Q: What does r²SCAN give for a neutral Cu vacancy in MnAu5Cu in P4/mmm (28-atom cell)?
A: The density of states within about 0.4 eV of the Fermi level is 0.256 states/eV per atom, the spin polarisation near the Fermi level is -6.32 %, the net spin moment of the cell is 19.17 μB and the largest spin moment on one atom is 4.504 μB.

Task: estimate the HSE06+D3(BJ) result for a Bi_Te center in Pt2VSe4Te2 in C2/m, no. 12 (sublattice concentration 1/6) (remark: doubtful: it includes the strain energy of another functional's geometry).
Answer: substitution energy 0.48 eV

Task: estimate the r²SCAN result for the (100) face of LaBaNO in Pca2_1, no. 29 (3.7 Å thick).
Answer: surface energy 0.60 J/m²

Task: estimate the r²SCAN result for BaSr3SnS5 in Cm.
Answer: onset of strong absorption (10 per μm) 1.860 eV, refractive index at 193 nm 1.980 and extinction coefficient at 193 nm 1.252

Q: What does vdW-DF-cx give for a neutral V_Cd center in GaInCdO4 in Cm, no. 8 (28-atom host supercell)?
A: The net spin moment of the cell is 2 μB and the largest spin moment on one atom is 0.338 μB.

Task: estimate the r²SCAN result for the (11-20) surface of RhCoNiAl3 in P3m1 (8.2 Å film) (remark: doubtful).
Answer: work function 4.86 eV

Task: estimate the GGA-PBEsol result for the (100) face of Pt2FeW in I4/mmm, no. 139 (5.7 Å thick).
Answer: density of states within about 0.2 eV of the Fermi level 0.993 states/eV per atom, spin polarisation near the Fermi level -21.52 % and largest spin moment on one atom 2.944 μB

Q: What does LDA give for In8TeS2Se5 in Pm?
A: The mean electron mass is 0.08 electron masses.

Q: What does optPBE-vdW give for a neutral La_Au center in ZnAuYLa in F-43m, no. 216 (32-atom host supercell)?
A: The density of states within about 0.4 eV of the Fermi level is 1.012 states/eV per atom.

Task: estimate the BLYP result for the (100) surface of Hf2Al in I4/mcm (10.1 Å film).
Answer: work function 2.57 eV

Q: What does GGA-PBEsol give for a (10-10) surface slab of CrLiRb2I6 (~14 Å thick, indexed on the ordered crystal's axes)?
A: The largest spin moment on one atom is 3.030 μB.

Q: What does HSE give for a Cl_O center (site 3 of 3) in Nb4Ba3KO12 in P4/mmm, no. 123 (sublattice concentration 1/24)?
A: The substitution energy is 4.62 eV.